Crystal	System	Theory	Remark	Result
gas-phase reaction Si(OCH3)3(CH2CH2CH3) + Si(OH)(NH2)3 → Si(NH2)3(OSi(OCH3)2(CH2CH2CH3)) + CH3OH	second reactant: a molecular model of a silanol on nitride; surface modeled: silicon nitride	ωB97M-V//ωB97X-D3(BJ)	not checked against measurements	reaction enthalpy ΔH$_{r}$ (298 K) -27.1 kJ mol⁻¹; Gibbs free energy of the products relative to the reactants at 100 °C and 1 bar -16.3 kJ mol⁻¹; Gibbs free energy of the products relative to the reactants at 200 °C and 1 bar -12.9 kJ mol⁻¹; Gibbs free energy of the products relative to the reactants at 300 °C and 1 bar -9.4 kJ mol⁻¹; Gibbs free energy of the products relative to the reactants at 400 °C and 1 bar -5.8 kJ mol⁻¹
H-terminated Si$_{0.5}$Ge$_{0.5}$(100)-(2×1) with one H per dimer atom	etch step (*Ge)2(*SiH)GeH + NF2(g) → (*Ge)2(*SiH)Ge• + NHF2(g) (NF2• taking H), 1.22 nm² cell	HSE06-D3(BJ)//r²SCAN+rVV10 with a ωB97M-V cluster correction	r2SCAN+rVV10 missed its lab check on barriers; one random arrangement of the alloy; semilocal DFT tends to lower or remove radicals' barriers	ΔE‡ relative to the adsorbed reactants 0.53 eV; barrier height relative to the separated reactants 0.41 eV; E$_{a}$,rev (from adsorbed products) 0.82 eV; largest forward energy span between any two states of the reaction profile, including desorption 0.53 eV
gas-phase abstraction from AlH(CH$_{3}$)$_{2}$ by atomic hydrogen to form AlH(CH$_{2}$)(CH$_{3}$) and H$_{2}$	-	CCSD(T)//ωB97X-D3(BJ)	the same calculation in ωB97M-V missed its lab check on activation energies	activation enthalpy at 298 K relative to the separated reactants on the doublet surface 28.9 kJ mol⁻¹
gaseous MgEtCl	name: chloro(ethyl)magnesium	B2GP-PLYP-D3(BJ)//ωB97X-D3(BJ)	not checked against measurements	IE_v 9.20 eV; adiabatic ionization potential 8.48 eV; adiabatic electron affinity E$_{ea}$ 0.51 eV; anion VDE 1.07 eV